Q: What does B2GP-PLYP-D3(BJ)//ωB97X-D3(BJ) give for the gas-phase dissociative ionization e⁻ + AlMe2(NH2) → AlMe2⁺ + NH2 + 2 e⁻ (remark: not checked against measurements)?
A: The thermodynamic threshold energy at 0 K is 10.75 eV.

Task: estimate the r²SCAN+rVV10//PBE0-D3(BJ) result for the gas-phase reaction MoOF2 → MoOF + F.
Answer: enthalpy of reaction at 298 K 547.9 kJ/mol

Task: estimate the rev-vdW-DF2 result for CCHCCO* dissociation into CCHC* and CO* on Ru(10-11) (remark: not checked against measurements).
Answer: Δ_rE for separately adsorbed species -0.77 eV

Q: What does rev-vdW-DF2 give for CHCHC(ads) on CoSi(100) with Co/Si termination?
A: The d_min(C–Co), adsorbate C to surface Co is 1.94 Å, the d_min(C–Si), adsorbate C to surface Si is 1.88 Å, the maximum C-C bond length within the adsorbate is 1.45 Å and the longest carbon-hydrogen bond length in the adsorbate is 1.10 Å.

Task: estimate the HSE06 on r²SCAN geometries result for an In atom (bonded to 5 O; 3.63 Å from the defect) at an O vacancy (charge +2; the missing O was bonded to 1 In and 2 Ga; nearest metals In at 2.1 Å, Ga at 2.6 Å, Ga at 2.7 Å, Zn at 3.2 Å and In at 3.3 Å) in amorphous In-Ga-Zn-O (In:Ga:Zn = 2:1:1) (remark: such values missed their lab check, which had only other elements; a learned potential made the glass).
Answer: quadrupole coupling constant C_Q of ¹¹⁵In 261 MHz

Q: What does DFT-PBEsol give for B2 IrSc?
A: The a-axis length is 3.189 Å.
In the lab, it shows a = 3.205 Å (CsCl type).

Q: What does RPBE ΔSCF on r²SCAN+rVV10 geometries give for a Sn atom (in C6H18N3Sn; bonded to 3 N, and to Ti of the surface) of reacted Sn(NMe2)4 (split into C6H18N3Sn (on Ti) and C2H6N (on Ti)) on clean (100) surface of TiN (adsorbed at a surface density of 0.86 × 10¹⁴ per cm²) (remark: its lab check passed, but had no case like this; its calibration, in a metal, may not carry over; other products may be lower)?
A: The Sn 3d5/2 XPS peak position on a Fermi-referenced binding-energy scale calibrated with one measured line is 486.14 eV.

Q: What does rev-vdW-DF2//r²SCAN+rVV10 give for octafluorocyclobutane adsorbed on Si0.5Ge0.5(100), with OH on each dimer's Si and H on its Ge, on alternate sides of the row (undissociated, 0.82 molecules/nm²) (remark: not checked against measurements; one random arrangement of the alloy)?
A: The adsorbate binding energy E_b (more negative = stronger binding) is -0.33 eV.

Q: What does harmonic transition-state theory on r²SCAN+rVV10//rev-vdW-DF2 give for the reaction CH3C(CH)CH3* → CH3C(C)CH3* + H* on W(110) (remark: the same calculation in rev-vdW-DF2 missed its lab check on barriers)?
A: The decadic logarithm of the forward rate coefficient in s⁻¹ at 200 °C is 10.4, the decadic logarithm of the forward rate coefficient in s⁻¹ at 300 °C is 10.9, the decadic logarithm of the forward rate coefficient in s⁻¹ at 400 °C is 11.3 and the log10 of the reverse rate constant in s⁻¹ at 300 °C, per site at unit coverages is 4.3.

Task: estimate the r²SCAN+rVV10//rev-vdW-DF2 result for the reaction Zn(N(CH3)2)(C2H5)* → Zn(C2H5)* + N(CH3)2* on Mo(110) (remark: this method puts whole depositions too far uphill).
Answer: Δ_rE for separately adsorbed species -0.45 eV

Task: estimate the scalar-relativistic LDA result for a two-atom system of uncharged F and Cl in free space (lowest electronic state found, relative to the separated-atom limit) (remark: not checked against measurements).
Answer: V(r = 1.4 Å) -3.007 eV and V(r = 1.5 Å) -3.847 eV

Task: estimate the DFT-r2SCAN result for a Ga atom (bonded to 4 O; 2.76 Å from the defect) at an O vacancy holding two H (charge 0; as two H on metals; the missing O was bonded to 3 In and 1 Zn; nearest metals Zn at 1.9 Å, In at 2.2 Å, In at 2.2 Å, In at 2.3 Å and Zn at 3.0 Å) in glassy InGaZnO4 (remark: not checked against measurements; a learned potential made the glass; with the core hole its sign may differ).
Answer: Ga 1s binding energy shift in the initial-state approximation, relative to the Ga mean in the pristine film 0.14 eV and initial-state Ga 1s core-level binding energy shift relative to the same atom in the defect-free structure 0.14 eV

Q: What does r²SCAN-D4/SMD//B3LYP-D4 give for Si–H bond cleavage in SiH3-H by HF in aqueous solution (3 additional explicit water molecules, 1 M etchant, associative mechanism) (remark: this method missed its lab check)?
A: The ΔG_RC relative to isolated reactants (T = 25 °C) is 24.6 kJ/mol, the G_rel of the intermediate (adduct, 25 °C, separated reactants as reference) is 76.7 kJ/mol and the ΔG_PC relative to isolated reactants (T = 25 °C) is -42.1 kJ/mol.

Task: estimate the PBE0-D3(BJ) result for the gas-phase reaction PEt3 + H2O → PEt2(OH) + C2H6 (remark: not checked against measurements; the barrier from the reactants' complex may be much higher).
Answer: ΔH^‡ at 298 K for one step, referenced to isolated reactants 294.4 kJ/mol and Eyring activation entropy of one step at 298 K and 1 bar, with separated reactants as reference -147 J/(mol K)

Q: What does ωB97X-D3(BJ) give for gaseous AsO2F (name: fluorodioxoarsenic)?
A: The charge on the As atom from Hirshfeld population analysis (HPA) is 0.78 e, the charge on each oxygen atom by Hirshfeld partitioning is -0.32 e and the charge on the F atom from Hirshfeld population analysis (HPA) is -0.14 e.

Q: What does PBE0-D3(BJ) give for the gas-phase reaction TiCp(OtBu)3 → TiCp(OtBu)2 + OtBu (remark: not checked against measurements)?
A: The bond dissociation enthalpy, ΔH_298 is 336.7 kJ/mol and the entropy change of the reaction at 298 K and 1 bar is 207 J/(mol K).

Task: estimate the r²SCAN+rVV10 result for the band of the bend of CH bonded to two C and Hf (the 5th highest in wavenumber of 5 such; 5 modes per cell) at the reacting site after the step N-H* + Hf(MeCp)2Me(OMe) → N-Hf(MeCp)2(OMe)* + CH4 on β-Si3N4(0001) covered with NH2 (6.0 nm⁻²) and NH (6.0 nm⁻²) (slab model with a cell area of 1.5 nm²) (remark: such values missed their lab check in r2SCAN+rVV10; the product may have lower forms).
Answer: intensity-weighted mean harmonic frequency 815 cm-1 and harmonic band position after H → D exchange 633 cm-1

Task: estimate the r²SCAN-D4//ωB97X-D3(BJ) result for the gas-phase dissociative electron attachment e⁻ + CrO2H(OiPr) → CrO2H⁻ + OiPr (remark: not checked against measurements; the double hybrid and the other functionals disagree).
Answer: thermodynamic threshold energy at 0 K 1.14 eV

Q: What does DFT-r2SCAN give for an O atom (bonded to 4 In; 3.69 Å from the defect) at interstitial H (charge -1; as H on metal; nearest metals In at 1.9 Å, In at 2.0 Å, In at 2.4 Å, Ga at 2.7 Å and Ga at 3.2 Å) in amorphous In-Ga oxide (In:Ga = 2:1) (remark: such values missed their lab check; a learned potential made the glass; usually not the lowest form at this charge)?
A: The ¹⁷O quadrupole coupling constant (C_Q) is -2.43 MHz and the quadrupolar asymmetry parameter η_Q is 0.55.

Q: What does r²SCAN+rVV10 give for a surface O atom (bonded to Si, and to Ta of the adsorbate; 0.4 Å below the adsorbate-free surface's top heavy atom; one of 3 alike) beside the adsorbed product of the step O-H* + (O)2TaCl3* → (O)3TaCl2* + HCl (earlier: TaCl5 binds at O-H and loses Cl as HCl, then the grafted group loses Cl as HCl to another O-H) on amorphous SiO2 with 4.1 OH groups/nm² (adsorbed at a surface density of 0.69 × 10¹⁴ per cm²) (remark: one small patch, and a learned potential made the glass; the surface is metastable, as it has a lower form; the product may have lower forms)?
A: The oxygen–silicon bond length is 1.65 Å and the surface–adsorbate O–Ta bond length is 1.93 Å.

Task: estimate the rev-vdW-DF2 result for B12Hf (Fm-3m, No. 225).
Answer: maximum phonon frequency without LO-TO splitting 1101 cm-1, E_ZPE 0.116 eV/atom and phonon entropy at 298 K per mole of formula units 135.8 J/(mol K)

Task: estimate the ωB97M-V//ωB97X-D3(BJ) result for the gas-phase silylation Ir(acac)(cod) + Si2H6 → Ir(SiH3)(cod) + SiH3OC(CH3)(CHC(CH3)(O)) (acac: acetylacetonate, cod: 1,5-cyclooctadiene) (remark: not checked against measurements; a far lower saddle may exist).
Answer: ΔH_TS (298 K, singlet, step 2 of 2, vs. separated reactants) 19.9 kJ/mol

Task: estimate the B2GP-PLYP-D3(BJ)//ωB97X-D3(BJ) result for the gas-phase dissociative ionization e⁻ + RuF2(CO) → RuF(CO) + F⁺ + 2 e⁻ (remark: not checked against measurements).
Answer: thermodynamic threshold energy at 0 K 21.50 eV

Q: What does one-shot HSE06 on r²SCAN+rVV10 orbitals and geometries give for a slab model of the orthorhombic Pca21 Hf0.5Zr0.5O2 (100) surface (free-standing, 6 cation layers) ([001] polar axis, Hf and Zr on alternating atomic planes, HF adsorbed on both surfaces at 2 per 26 Å² each) (remark: not checked against measurements; sensitive to the arrangement of H; the k-mesh can miss a band edge)?
A: The ionization potential (IP) on the positive-polarization side is 8.36 eV, the ionization potential of the negatively polarized surface is 8.54 eV, the E_vac − E_CBM at the positive polar face is 2.63 eV, the EA (negative polar face) is 2.81 eV and the calculated band-gap energy (counting any surface states) is 5.7 eV.

Q: What does r²SCAN+rVV10 give for monoclinic HfO2 (P21/c) alloyed with Te at 12.5% of the metal sites (unstressed, disorder represented by a single Hf28Te4O64 quasirandom cell) (remark: not checked against measurements)?
A: The mean high-frequency relative permittivity is 4.83.

Task: estimate the rev-vdW-DF2 result for Al(CH3) adsorbate on Al-terminated γ-TiAl (110).
Answer: sum of net atomic Bader charges over the adsorbate -0.11 e, work function change upon adsorption at one adsorbate per 1.37 nm² -0.08 eV and top harmonic vibrational frequency of the adsorbed species 3016 cm-1

Q: What does scalar-relativistic r²SCAN give for an isolated pair of neutral Cr and Nb atoms (lowest electronic state found)?
A: The HOMO energy at 1.2 Å is -3.06 eV, the HOMO energy at 1.3 Å is -3.18 eV, the HOMO energy at 1.4 Å is -3.36 eV, the HOMO energy at 1.5 Å is -3.57 eV, the HOMO energy at 1.6 Å is -3.48 eV and the HOMO energy at 1.8 Å is -4.19 eV.

Task: estimate the DFT-r2SCAN result for an In atom (bonded to 5 O; 3.93 Å from the defect) at an O vacancy holding one H (charge -1; as H on metal; the missing O was bonded to 2 In and 2 Zn; nearest metals Zn at 1.8 Å, Zn at 1.9 Å, In at 2.1 Å, In at 2.5 Å and Zn at 3.6 Å) in amorphous In-Ga-Zn-O (In:Ga:Zn = 4:2:3) (remark: not checked against measurements; a learned potential made the glass; it may ionize in a larger cell; metals trap two of the electrons, and in HSE06 such forms are almost never as stable as charge +1; without the cell's charged background, about 0.2 eV higher per unit of positive charge; with the core hole its sign may differ).
Answer: In 1s binding energy shift in the initial-state approximation, relative to the In mean in the pristine film 0.07 eV and initial-state In 1s core-level binding energy shift relative to the same atom in the defect-free structure 0.12 eV

Q: What does DFT-r2SCAN give for polar orthorhombic (Pca21) ZrO2 with Ga on 12.5% of the cation sites and F on 6.25% of the anion sites (stress-free, one quasi-random Zr28Ga4O60F4 cell, single domain, axis 1 the long one and 3 along the polarization as counted from fluorite) (remark: not checked against measurements; uncertain, as one strain is very soft; functionals disagree widely)?
A: The piezoelectric coefficient d33 is -1.1 pm/V.

Task: estimate the PBEsol on HSE06 geometries result for a C–N defect pair (C_O–N_O) in monoclinic HfO2 (charge 0, spin 1/2, on the O site with 4 Hf at a mean 2.20 Å and the O site with 3 Hf at a mean 2.08 Å, about C1 symmetry, nucleus: Hf with 5 O at 2.02 to 2.40 Å, 1 N at 2.09 Å and 1 C at 2.17 Å, 2.17 Å from the atom with the most spin) (remark: this charge is never the stable one; the isotropic part lacks core polarization).
Answer: Hf-177 isotropic HFCC -10.4 MHz and ¹⁷⁷Hf anisotropic hyperfine parameter b (A∥ = a + 2b) 0.38 MHz

Q: What does r²SCAN-D4//ωB97X-D3(BJ) give for the gas-phase dissociative ionization e⁻ + SiMe(NH2) → SiMe + NH2⁺ + 2 e⁻ (remark: not checked against measurements)?
A: The thermodynamic threshold energy at 0 K is 15.41 eV.

Q: What does r²SCAN-D4//PBE0-D3(BJ) give for the gas-phase reaction RhHF2 → RhF + HF (remark: not checked against measurements; spin-orbit coupling is treated only roughly; the program warned about an electronic state)?
A: The enthalpy of reaction at 298 K is 133.4 kJ/mol.